First-principles data

V2AlC MAX phase by mBEEF => density of states within about 0.4 eV of the Fermi level 0.538 states/eV per atom
TiNiAl2 (P4/mmm), (1 1 0) slab, thickness t = 8.0 Å by PBEsol => mean distance to the nearest neighbour 2.499 Å, distance between the film's outermost nuclei 6.066 Å, shortest distance between two atoms 2.381 Å
Ga2BP3 (P3m1), neutral P vacancy (next to 3 B and 1 Ga), 24-atom cell by r2SCAN => net spin moment of the cell 1 μB, largest spin moment on one atom 0.222 μB
baddeleyite-type TiO2, (0 1 0) slab, thickness t = 4.9 Å by PBEsol => electron affinity 3.82 eV; vs observed: TiO2 (phase not stated): electron affinity 4 eV
GeSiCSn (I212121), neutral Si_{C}, pure-element reservoirs, 32-atom supercell by N12 => formation energy -0.13 eV
Ti3Fe5RuSi3 (Imm2) by SevenNet-l3i5 (machine-learned potential) => volume 11.9 Å³/atom
ZrCuGaSe3 (Cmcm), (1 1 0) slab, thickness t = 10.8 Å by MS1 => electron affinity 4.09 eV
CoPt2Ni3 (P-3m1) by HSE12s => computed band gap 0.00 eV